Computed values

With r2SCAN meta-GGA, we obtain for the (010) surface of β-MgMoO4 [C2/m] a surface energy per unit area of 0.45 J/m². Calculations on Cu2TeS [P-4m2] with r2SCAN meta-GGA yield a bulk modulus K of 77 GPa. Calculations on AlInCu2S4 [I-4] with HSE06 hybrid DFT yield a calculated lowest direct bandgap of 2.07 eV. With r2SCAN meta-GGA, we obtain for the (100) face of Ga6V2Hf3 [Pmmn] a surface energy per unit area of 1.88 J/m². Calculations on B2 ZnTi with r2SCAN meta-GGA yield a heat of formation of -0.23 eV per atom. With r2SCAN meta-GGA, we obtain for PbLi2F6 [P-31m] a bulk modulus K of 63 GPa. Calculations on RhTiLa [P4/nmm] with r2SCAN meta-GGA yield a calculated bandgap energy of 0.00 eV. With r2SCAN+rVV10, we obtain for the (10-11) face of AuSrP [P63/mmc] a surface energy per unit area of 1.01 J/m². With r2SCAN meta-GGA, we obtain for MnTi3B4 [Pm] (no spin) a modulus of rigidity (G) of 204 GPa and an E of 475 GPa. With diffusion Monte Carlo on cohesion (with LDA's fixed nodes, against r2SCAN), we obtain for Al2Sr3O6 [P21/c] a diffusion Monte Carlo correction to the cohesive energy of -0.10 eV per atom. Calculations on tetragonal BaO2 [I4/mmm] with HSE06 hybrid DFT yield a calculated lowest direct bandgap of 3.84 eV and a calculated fundamental gap including spin–orbit effects of 3.83 eV. Calculations on matlockite-type CaHBr with r2SCAN+rVV10 yield a magnetic moment of 0.00 μB per atom. With PBEsol+DMFT at 600 K with J = 0 eV and a fixed double counting, paramagnetic, we obtain for L11 CuNi [R-3m] (j: 0.0, double counting: fixed, bands: pbesol, kelvin: 600) a DMFT spectral gap in the paramagnetic state of 0.0 eV, a correlation-induced mass enhancement calculated with DMFT of 1.88, an electronic specific heat coefficient γ per formula unit from dynamical mean-field theory of 7.8 mJ/(mol K²), a max. long-lived local moment m_z (DMFT, PM phase) of 0.21 Bohr magnetons and a largest equal-time local moment ⟨m_z²⟩^(1/2) from dynamical mean-field theory (DMFT) of 0.98 Bohr magnetons. With r2SCAN meta-GGA, we obtain for Ga12MnY4 [Im-3m] a maximum atomic magnetic moment μ_max of 2.95 Bohr magnetons, a volume magnetization μ_0M of 0.09 T, a magnitude of the spin polarization at the Fermi level of 12 % and an E(lowest non-FM order) − E(FM) of 20 meV per magnetic atom. With r2SCAN meta-GGA, we obtain for AlLi5Cl8 [Cmmm] an atomic volume of 18.9 Å3/atom. With r2SCAN meta-GGA, we obtain for the (151) surface of Ti3MoRh [Cmcm] a WF of 4.37 eV.